First-principles data

Compound, Space group, Functional, Result
Cd3GaO4, Pmn21, DFT-HSE06, mass per unit volume 6.44 g cm⁻³; energy relative to competing phases 37 meV atom⁻¹
AgInSnSe4, I-4, DFT-r2SCAN, volume 28.7 Å3/atom